{"compound": "diamond-cubic Ge", "space_group": "Fd-3m, #227", "system": "Ni in an interstitial position, uncharged", "method": "HSE", "Ni–Ge distance to the 6 nearest Ge neighbors [angstrom]": 2.41}